{"compound": "hydroxylated (0001) surface of α-Al2O3 with a bridging OH density of 15.3 nm⁻²", "system": "surface O atom (bonded to H and 2 Al, and to Al of the adsorbate; donating 2 H bonds to O; 0.1 Å above the adsorbate-free surface's top heavy atom) beside intact adsorbed AlF3, surface coverage 0.73 nm⁻²", "method": "HSE06 ΔSCF on r2SCAN+rVV10 geometries", "remark": "its lab check passed, but had no case like this", "binding energy Eb of the oxygen 1s level with respect to the vacuum level of the surface without adsorbates (calibrated to one measured line) [eV]": 536.98, "O 1s chemical shift referenced to the substrate's own O 1s line [eV]": 2.83}
{"compound": "α-cristobalite SiO2(101) with 4.9 Q³ silanols/nm²", "system": "surface O atom (bonded to Si, and to Zn of the adsorbate; 0.3 Å below the adsorbate-free surface's top heavy atom) beside the adsorbed product of the step O-SiMe3* + ZnEt2 → O-ZnEt* + SiMe3Et (earlier: SiMe3(NMe2) binds at O-H and loses NMe2 as HNMe2), surface coverage 0.61 nm⁻²", "method": "PBEsol ΔSCF on r2SCAN+rVV10 geometries", "remark": "its lab check passed, but had no case like this; the product may have lower forms", "binding energy Eb of the oxygen 1s level with respect to the vacuum level of the surface without adsorbates (calibrated to one measured line) [eV]": 536.41, "O 1s chemical shift referenced to the substrate's own O 1s line [eV]": -1.53}
{"compound": "clean m-HfO2(-111)", "system": "surface O atom (bonded to 2 Hf, and to Si of the adsorbate; 0.1 Å above the adsorbate-free surface's top heavy atom) beside reacted SiMe2(NMe2)2 (split into C4H12NSi (on Hf and O) and C2H6N (on Hf)), surface coverage 0.76 nm⁻²", "method": "PBEsol ΔSCF on r2SCAN+rVV10 geometries", "remark": "its lab check passed, but had no case like this; other products may be lower", "binding energy Eb of the oxygen 1s level with respect to the vacuum level of the surface without adsorbates (calibrated to one measured line) [eV]": 536.48, "O 1s chemical shift referenced to the substrate's own O 1s line [eV]": 0.82}
{"compound": "(110) surface of molybdenum with a 2×1 superstructure of oxygen in threefold hollows at half-monolayer coverage", "system": "O atom (bonded to H and O; donating an H bond to O) of intact adsorbed H2O2, surface coverage 0.89 nm⁻²", "method": "r2SCAN ΔSCF on r2SCAN+rVV10 geometries", "remark": "at best metastable, as a reacted form is lower", "BE(O 1s) relative to the Fermi edge with single-line experimental calibration [eV]": 532.73}
{"compound": "bare Si(100), with buckled dimers (p(2×2))", "system": "O atom (bonded to H and C, and to Si of the surface) of intact adsorbed EtOH, coverage 0.85 per nm²", "method": "r2SCAN ΔSCF on r2SCAN+rVV10 geometries", "binding energy Eb of the oxygen 1s level with respect to the vacuum level of the surface without adsorbates (calibrated to one measured line) [eV]": 539.88}